Simulation summary

r2SCAN molecular dynamics run on reconstruction of clean monoclinic HfO2(001) in which S was then put in place of O at 11.4 per nm², recoil ejection of Hf from the surface, kick along the outward normal to the Hf atom, which has 2 Hf-O and 5 Hf-S bonds to the surface and lies 1.36 Å below the highest atom, 1.06 nm² cell at 0 K, one trajectory after a recoil of 21.3 eV, the departing fragment being the kicked atoms with any ligands that hung on them, less any that have broken away finished: force pulling the departing fragment back (at 10.59 fs) = 4.95 eV/Å, force pulling the departing fragment back (at 22.62 fs) = 4.58 eV/Å, force pulling the departing fragment back (at 35.52 fs) = 2.92 eV/Å, force pulling the departing fragment back (at 46.81 fs) = 2.93 eV/Å, force pulling the departing fragment back (at 61.08 fs) = 3.43 eV/Å, force pulling the departing fragment back (at 73.75 fs) = 4.33 eV/Å